With PBEsol, we obtain for the band of the O-H stretch of hydrogen-bonded OH bonded to Si (the lower in wavenumber of 2 such; one mode per cell) at the reacting site after the step O-MoCl4* + H2O → O-MoCl3(OH)* + HCl (earlier: MoCl5 binds at O-H and loses Cl as HCl) on alpha-cristobalite SiO2 (101) surface carrying 4.9 × 10¹⁴ single silanols/cm² (cell covering 1.6 square nanometres) (remark: such values missed their lab check in r2SCAN+rVV10; the product may have lower forms) a harmonic frequency ω of 3304 cm^-1.